First-principles data

MnCl(H$_2$O)$_5$²⁺ (aq), spin quintet, in an octahedral ligand field / ωB97M-V/SMD//B3LYP-D4 with no outer waters / Wiberg index for the manganese–chlorine bond 0.72 / lowest Mn–OH2 Wiberg bond index 0.18 / maximum Mn–OH₂ Wiberg bond index 0.31